Simulation summary

Within optB86b-vdW, YOCl in Pmmn is found to have a density of 3.55 g/cm³ and an energy above competing phases of 82 meV/atom.